Computed values

| formula | space group | system | theory | remark | substitution energy [eV] |
|---|---|---|---|---|---|
| orthorhombic Nb2WMoSe8 | Pmm2 | Br replacing Se (site 2 of 4), 1 out of 16 | PET-OMAD-S (machine-learned potential) | doubtful: it includes the strain energy of another functional's geometry | -0.5 |